Calculated properties

| Crystal | Symmetry | Functional | Remark | Calculated band-gap energy [eV] |
|---|---|---|---|---|
| GdTbAg2S4 | Cmm2 | DFT-HSE06 | 4f levels left out | 2.23 |
| orthorhombic ErSi | Pnma | DFT-r2SCAN | 4f levels left out | 0.00 |
| triclinic C14H16F2N2O3 | P-1 | DFT-HSE06 | - | 4.45 |
| murdochite-type Ni6MnO8 | Fm-3m | DFT-HSE06 | - | 3.41 |
| monoclinic Cs8O3Cl2 | C2/m | DFT-HSE06 | - | 2.25 |
| Ba2GaSbS5 | Cmc21 | DFT-HSE06 | - | 1.99 |
| cordylite-(Ce) NaBaCe2(CO3)4F | - | r²SCAN+U | - | 1.94 |
| monoclinic TiNi6Al3 | P21/m | DFT-r2SCAN | - | 0.00 |
| orthorhombic BaYCuSe3 | Cmcm | DFT-HSE06 | - | 1.77 |
| NaBa2Cu3O6 | Fmmm | DFT-HSE06 | - | 2.04 |
| monoclinic C5H12GaN | P21/c | DFT-HSE06 | - | 6.02 |
| rhombohedral K3SnBr6 | R-3 | r²SCAN+rVV10 | - | 0.38 |
| trigonal Cs3EuSb2O6 | P-3m1 | DFT-HSE06 | - | 2.30 |
| Ca5SnTe6 | C2/m | DFT-HSE06 | - | 2.27 |
| orthorhombic ordered RbI0.8Br0.2 | Immm | DFT-HSE06 | - | 4.91 |
| cubic Cs2RbAsCl6 | Fm-3m | r²SCAN+rVV10 | - | 3.66 |